orthorhombic Y$_{2}$PtSe in Cmcm was studied in DFT-r2SCAN, where its B$_{0}$ equals 90 GPa.

Within DFT-HSE06, tetragonal BaCdPF in P4/nmm is found to have an average volume per atom of 22.6 A^3/atom.

monoclinic CuCdAlS$_{3}$ in Cm was studied in AMSET without the carriers' screening of phonons (r2SCAN's bands fitted to HSE06's, with spin-orbit coupling), where its fraction of electron scattering due to polar phonons in the pure crystal at 900 K equals 95 %, its AMSET peak σS² along the most favourable axis divided by σS² along the least favourable axis at equal n-type doping and 900 K equals 1.3, its AMSET-calculated best-axis power factor (PF) at 900 K, maximized over electron concentration equals 5.8 μW/(cm K²), its electrical conductivity at an electron concentration of 10¹⁹ cm⁻³ and 900 K (AMSET) equals 60 S/cm and its AMSET carrier mobility at an n-type doping level of 10¹⁹ cm⁻³ and T = 900 K equals 37 cm² V⁻¹ s⁻¹.

cubic EuY$_{2}$O$_{4}$ in Fd$\bar{3}$m was studied in DFT-r2SCAN, where its average volume per atom equals 16.5 A^3/atom.

cubic HgGa$_{2}$O$_{4}$ in Fd$\bar{3}$m was studied in DFT-r2SCAN, where its B$_{0}$ equals 176 GPa.

defect chalcopyrite mercury gallium selenide was studied in Boltzmann equation in r2SCAN, where its proportion of κ$_{L}$ due to wave-like phonon tunnelling at 300 K (Boltzmann equation, r2SCAN) equals 2.95 %, its max/min LTC anisotropy at 300 K (DFT-r2SCAN + BTE) equals 1.01, its minimum principal component of κ$_{ph}$(300 K) from the BTE at the r²SCAN level equals 2.06 W/m·K, its mean relative phonon linewidth at 300 K (BTE, r2SCAN) equals 1.85 % and its orientationally averaged κ$_{lat}$ at 300 K from r2SCAN equals 2.07 W/m·K.

Within a fit to the RPA's screening (on r2SCAN's bands), tetragonal Sr$_{2}$AlO$_{3}$F in P4/nmm is found to have a range-separation parameter of the model dielectric function of 1.44 Å⁻¹.

Pb2ZrTiO6 in I4mm was studied in DD-r2SCANH with spin-orbit coupling, where its DD-r2SCANH minimum direct gap minus fundamental gap equals 0.46 eV.